{"formula": "LaAl3(BO3)4", "sg": "R32, #155", "case": "at 600 kelvin", "xc": "DFT-r2SCAN", "lattice thermal conductivity (a) [W/(m K)]": 5.2, "lattice thermal conductivity (b) [W/(m K)]": 5.2, "lattice thermal conductivity (c) [W/(m K)]": 4.4}
{"formula": "Cu3TaTeSe2S", "sg": "Cm", "xc": "DFT-r2SCAN", "remark": "signs depend on the cell's orientation", "piezoelectric strain coefficient (d11) [pC/N]": 1.1, "piezoelectric strain coefficient (d12) [pC/N]": -0.1, "piezoelectric strain coefficient (d13) [pC/N]": 0.8, "piezoelectric strain coefficient (d15) [pC/N]": -4.8, "piezoelectric strain coefficient (d24) [pC/N]": 4.6, "piezoelectric strain coefficient (d26) [pC/N]": -1.0}
{"formula": "CoFeO(PO4)", "sg": "Pnma, #62", "case": "at 300 kelvin", "xc": "r²SCAN+U", "lattice thermal conductivity within one 100 nm grain (a) [W/(m K)]": 2.2, "lattice thermal conductivity within one 100 nm grain (b) [W/(m K)]": 3.7, "lattice thermal conductivity within one 100 nm grain (c) [W/(m K)]": 2.3}
{"formula": "GaAl4P5", "sg": "Imm2, #44", "case": "at 600 kelvin", "xc": "DFT-r2SCAN", "lattice thermal conductivity (a) [W/(m K)]": 24, "lattice thermal conductivity (b) [W/(m K)]": 15, "lattice thermal conductivity (c) [W/(m K)]": 18}
{"formula": "CdZnS2", "sg": "I-42d, #122", "xc": "DFT-r2SCAN", "rms displacement along one axis at 0 K (Cd) [Å]": 0.045, "rms displacement along one axis at 0 K (Zn) [Å]": 0.048, "rms displacement along one axis at 0 K (S) [Å]": 0.051}
{"formula": "Sn3SeS3", "sg": "P21/m, #11", "xc": "r²SCAN with spin–orbit coupling", "remark": "The undoped crystal's own electrons and holes change the coefficient by 10 μV/K or more up to 10¹⁹ per cm³ at 300 K, up to 10²⁰ at 600 K and up to 10²⁰ at 900 K, and the second set's often at heavier doping and lower temperature too. Those values, of which some even have their sign reversed, hang on the overlap, and on giving electrons and holes the same relaxation time. r2SCAN can close a real gap. HSE06 gives these bands a gap of 0.20 eV", "undoped conductivity over relaxation time (300 K) [×10¹⁸ per Ω m s]": 1.8, "undoped conductivity over relaxation time (600 K) [×10¹⁸ per Ω m s]": 4.2, "undoped conductivity over relaxation time (900 K) [×10¹⁸ per Ω m s]": 7.2}
{"formula": "gallium(III) antimonide", "case": "electrons in the conduction band", "xc": "HSE06 with spin–orbit coupling", "highest power factor over relaxation time (300 K) [×10¹⁰ W/(m K² s)]": 13, "highest power factor over relaxation time (600 K) [×10¹⁰ W/(m K² s)]": 48, "highest power factor over relaxation time (900 K) [×10¹⁰ W/(m K² s)]": 100}
{"formula": "NiPt2Se6", "sg": "C2/m, #12", "xc": "HSE06 with spin–orbit coupling", "undoped Seebeck coefficient (best conducting, 300 K) [μV/K]": 4, "undoped Seebeck coefficient (best conducting, 600 K) [μV/K]": 1, "undoped Seebeck coefficient (best conducting, 900 K) [μV/K]": 5, "undoped Seebeck coefficient (second, 300 K) [μV/K]": -258, "undoped Seebeck coefficient (second, 600 K) [μV/K]": -177, "undoped Seebeck coefficient (second, 900 K) [μV/K]": -121}